* amorphous In-Ga oxide (In:Ga = 1:1), O atom (bonded to 2 In and 1 Ga at 1.86 to 2.18 Å), defect-free, quenched sample 8: DFT-r2SCAN (remark: such values missed their lab check; a learned potential made the glass) quadrupole coupling C_Q of ¹⁷O 5.41 MHz, field-gradient asymmetry η 0.36
* a-GaZnO (Ga:Zn = 2:1), O atom (bonded to 2 Ga and 1 Zn; 3.62 Å from the defect) at interstitial H (charge +1; as a hydroxyl; nearest metals Ga at 2.4 Å, Zn at 2.5 Å, Ga at 2.6 Å, Ga at 3.0 Å and Ga at 3.1 Å): HSE06 on r2SCAN geometries (remark: such values missed their lab check; a learned potential made the glass) quadrupole coupling C_Q of ¹⁷O 4.30 MHz
* a-GaZnO (Ga:Zn = 1:1), O atom (neighbours Ga at 1.83 Å (which has 4 O), Ga at 1.87 Å (4 O), Zn at 1.93 Å (3 O); 2.88 Å from the defect) at an O vacancy holding two H (charge 0; as two H on metals; the missing O was bonded to 2 Ga and 1 Zn; nearest metals Ga at 1.8 Å, Ga at 2.1 Å, Zn at 2.1 Å, Ga at 3.5 Å and Zn at 3.7 Å): HSE06 on r2SCAN geometries (remark: such values missed their lab check; a learned potential made the glass) quadrupole coupling C_Q of ¹⁷O 5.59 MHz, field-gradient asymmetry η 0.12
* a-In–Ga–Zn–O with cation ratio In:Ga:Zn = 1:1:2, O atom (bonded to 1 Ga and 3 Zn; 3.14 Å from the defect) at interstitial H (charge -1; as a hydroxyl; nearest metals Zn at 2.4 Å, Zn at 2.5 Å, Zn at 2.5 Å, Ga at 2.5 Å and Zn at 2.9 Å): LAK on r2SCAN geometries (remark: such values missed their lab check; a learned potential made the glass; it may ionize in a larger cell; metals trap two of the electrons, and in HSE06 such forms are almost never as stable as charge +1) quadrupole coupling C_Q of ¹⁷O 1.97 MHz
* a-In–Ga–Zn–O with cation ratio In:Ga:Zn = 2:3:1, O atom (bonded to 1 In, 1 Ga and 2 Zn; 3.73 Å from the defect) at an O vacancy holding one H (charge +1; as H on metal; the missing O was bonded to 1 In, 2 Ga and 1 Zn; nearest metals Ga at 1.8 Å, Zn at 2.2 Å, In at 2.4 Å, Ga at 3.1 Å and Zn at 3.5 Å): LAK on r2SCAN geometries (remark: such values missed their lab check; a learned potential made the glass; includes a lasting rearrangement of the glass) quadrupole coupling C_Q of ¹⁷O -0.51 MHz
* a-In–Ga–Zn–O with cation ratio In:Ga:Zn = 4:1:1, O atom (bonded to 1 In and 1 Ga; to 2 In and 1 Ga without the defect; 3.92 Å from the defect) at interstitial H (charge -1; as a hydroxyl; nearest metals In at 2.6 Å, In at 2.7 Å, In at 2.7 Å, In at 3.0 Å and In at 3.1 Å): LAK on r2SCAN geometries (remark: such values missed their lab check; a learned potential made the glass; it may ionize in a larger cell; metals trap two of the electrons, and in HSE06 such forms are almost never as stable as charge +1) quadrupole coupling C_Q of ¹⁷O -4.33 MHz
* low-density amorphous InGaZnO4 (5.24 g/cm³), O atom (bonded to 1 In, 1 Ga and 1 Zn; 3.76 Å from the defect) at interstitial H (charge +1; as a hydroxyl; nearest metals Ga at 2.4 Å, Ga at 2.6 Å, In at 2.8 Å, In at 3.1 Å and Zn at 3.3 Å): LAK on r2SCAN geometries (remark: such values missed their lab check; a learned potential made the glass; includes a lasting rearrangement of the glass) quadrupole coupling C_Q of ¹⁷O 5.09 MHz
* a-In–Ga–Zn–O with cation ratio In:Ga:Zn = 10:1:1, O atom (bonded to 4 In; 3.25 Å from the defect) at interstitial H (charge -1; as a hydroxyl; nearest metals In at 2.7 Å, In at 2.8 Å, In at 2.8 Å, In at 3.0 Å and In at 3.0 Å): DFT-r2SCAN (remark: such values missed their lab check; a learned potential made the glass; metals trap two of the electrons, and in HSE06 such forms are almost never as stable as charge +1; includes a lasting rearrangement of the glass) quadrupole coupling C_Q of ¹⁷O 3.76 MHz, field-gradient asymmetry η 0.76
* a-In–Ga–Zn–O with cation ratio In:Ga:Zn = 3:2:1, O atom (bonded to 1 In and 2 Ga at 1.85 to 2.20 Å), pristine structure from quench run 6: HSE06 on r2SCAN geometries (remark: such values missed their lab check; a learned potential made the glass) quadrupole coupling C_Q of ¹⁷O 5.73 MHz
* amorphous In-Ga-Zn oxide (In:Ga:Zn = 2:1:3), O atom (bonded to 1 In, 1 Ga and 2 Zn; 2.81 Å from the defect) at an O vacancy (charge 0; the missing O was bonded to 2 In and 1 Zn; nearest metals Zn at 1.3 Å, In at 2.1 Å, In at 2.2 Å, Ga at 2.9 Å and Ga at 3.0 Å): HSE06 on r2SCAN geometries (remark: such values missed their lab check; a learned potential made the glass) quadrupole coupling C_Q of ¹⁷O 2.25 MHz
* a-InGaO (In:Ga = 1:5), O atom (bonded to 3 Ga; 3.32 Å from the defect) at an O vacancy (charge 0; the missing O was bonded to 2 In and 2 Ga; nearest metals Ga at 1.0 Å, Ga at 2.2 Å, In at 2.2 Å, In at 2.8 Å and Ga at 3.2 Å): DFT-r2SCAN (remark: such values missed their lab check; a learned potential made the glass) quadrupole coupling C_Q of ¹⁷O 6.03 MHz, field-gradient asymmetry η 0.13
* a-In–Ga–Zn–O with cation ratio In:Ga:Zn = 5:1:3, O atom (bonded to 4 In; 3.03 Å from the defect) at interstitial H (charge +1; as a hydroxyl; nearest metals Ga at 2.3 Å, In at 2.5 Å, Ga at 2.8 Å, In at 2.9 Å and Zn at 3.0 Å): HSE06 on r2SCAN geometries (remark: such values missed their lab check; a learned potential made the glass; includes a lasting rearrangement of the glass; the sign means little, as η is near 1) quadrupole coupling C_Q of ¹⁷O -1.54 MHz
* a-GaZnO (Ga:Zn = 1:2), O atom (bonded to 1 Ga and 2 Zn at 1.87 to 2.03 Å), pristine structure from quench run 4: HSE06 on r2SCAN geometries (remark: such values missed their lab check; a learned potential made the glass) quadrupole coupling C_Q of ¹⁷O 4.94 MHz
* a-In–Ga–Zn–O with cation ratio In:Ga:Zn = 1:4:1, O atom (bonded to 3 Ga; 2.97 Å from the defect) at interstitial H (charge +1; as a hydroxyl; nearest metals Zn at 2.4 Å, Ga at 2.6 Å, In at 2.7 Å, Ga at 2.9 Å and Ga at 3.3 Å): HSE06 on r2SCAN geometries (remark: such values missed their lab check; a learned potential made the glass) quadrupole coupling C_Q of ¹⁷O 5.45 MHz
* a-In–Ga–Zn–O with cation ratio In:Ga:Zn = 1:3:2, O atom (bonded to 2 Ga and 2 Zn; to 2 Ga and 1 Zn without the defect; 3.92 Å from the defect) at an O vacancy holding two H (charge +2; as one H on metal and a hydroxyl; the missing O was bonded to 2 Ga and 2 Zn; nearest metals Zn at 1.5 Å, Ga at 1.9 Å, Zn at 2.2 Å, Ga at 2.3 Å and Ga at 3.3 Å): DFT-r2SCAN (remark: such values missed their lab check; a learned potential made the glass) quadrupole coupling C_Q of ¹⁷O 2.47 MHz, field-gradient asymmetry η 0.40
* amorphous Ga2O3, O atom (bonded to 3 Ga; 2.37 Å from the defect) at an O vacancy holding one H (charge -1; as H on metal; the missing O was bonded to 3 Ga; nearest metals Ga at 1.5 Å, Ga at 1.7 Å, Ga at 2.0 Å, Ga at 3.1 Å and Ga at 3.3 Å): LAK on r2SCAN geometries (remark: such values missed their lab check; a learned potential made the glass; metals trap two of the electrons) quadrupole coupling C_Q of ¹⁷O 5.52 MHz